Within r²SCAN+rVV10, a surface Ti atom (bonded to 5 O, and to N of the adsorbate; 1.5 Å below the adsorbate-free surface's top heavy atom) beside intact adsorbed SiMe3(NMe2) on hydroxylated anatase TiO2(001) surface (4.7 terminal OH/nm²) (adsorption density 0.78 nm⁻²) (remark: the real surface's full reconstruction is left out; at best metastable, as a reacted form is lower) is found to have a shortest Ti–O bond of 1.84 angstrom, a longest Ti–O bond length of 2.04 angstrom and a d(Ti–N_ads) of 2.44 angstrom.
Within r²SCAN+rVV10, a surface Ti atom (bonded to 2 O and 3 N, and to O of the adsorbate; 1.1 Å below the adsorbate-free surface's top heavy atom; one of 2 alike) beside adsorbed atomic O on TiN(111) covered by 2/3 ML O + 1/3 ML OH, both on the N sites that continue the bulk lattice (adsorption density 1.08 nm⁻²) (remark: an idealized termination; a bond of the surface opens) is found to have a shortest Ti–O bond of 1.98 angstrom, a longest Ti–O bond length of 2.02 angstrom, a shortest Ti–N bond of 2.07 angstrom, a longest Ti–N bond length of 2.11 angstrom and a d(Ti–O_ads) of 2.04 angstrom.